K₂Ba₅Pt₄Zn₄C₁₂ (space group P3̄m1) was studied in r²SCAN+rVV10, where its volume equals 19.9 Å³/atom.
Within r2SCAN, CsBa₃Sc₁₂Ge₄N₉ (space group P4/nmm) is found to have a density of 4.61 g/cm³, an energy above competing phases of 82 meV/atom, a cohesive energy of 5.47 eV/atom and a states at Fermi level of 0.20 per eV per atom.
Ca₁₆PdSn₁₅O₄₈ (space group R3) was studied in B3LYP, where its formation energy equals -2.33 eV/atom.
Sc₃Ge₆SbTe₁₂ (space group P1̄) was studied in r2SCAN, where its shear modulus equals 25 GPa and its Young's modulus equals 59 GPa.
indium orthoarsenate (InAsO₄) (space group Pbcn) was studied in DD-r²SCANH with spin-orbit coupling, where its theoretical band gap equals 4.78 eV.
The (011) surface plane of Sc₄AlN₃ (space group Pmmn) was studied in r2SCAN, where its surface energy equals 1.42 J/m2.
Within r2SCAN, YSn₂Ge (space group Cmcm) is found to have a formation energy of -0.48 eV/atom.
LiAg₂₄Ca₇F₄₈ (space group Cm) was studied in HSE06, where its density equals 4.81 g/cm³ and its energy above competing phases equals 45 meV/atom.
Within r2SCAN, Ag₂MgSeI₂ (space group Cmc2₁) is found to have a density of 4.90 g/cm³ and a cohesive energy of 2.73 eV/atom.
LuBiO₄ (space group P2₁/c) was studied in HSE06+D3, where its volume equals 12.7 Å³/atom.
Within derived from a search for surface states (r²SCAN), InAlO3 (space group Pna21) (remark: may differ on a face or cut of like energy; a learned potential puts a cut that couldn't be used 0.26 J/m² lower) is found to have a share of the crystal's semilocal gap that the face keeps of 61 %.
Within G0W0@r²SCAN, PbMg31Zn8O40 (space group I4/m) is found to have a theoretical excess of the least direct gap over the band gap by G0W0, before the exciton of 0.18 eV.
Si30BC28N (space group P3) was studied in r2SCAN, where its volume equals 10.4 Å³/atom.
Co₂IrPd₄ (space group Amm2) was studied in r2SCAN, where its theoretical band gap equals 0.00 eV.
SrMgZn₃Se₅ (space group P2₁3) was studied in HSE06, where its theoretical least direct gap equals 2.70 eV.
Cu₄Hf₇S₁₆ (space group R3̄m) was studied in r2SCAN, where its theoretical band gap equals 0.26 eV.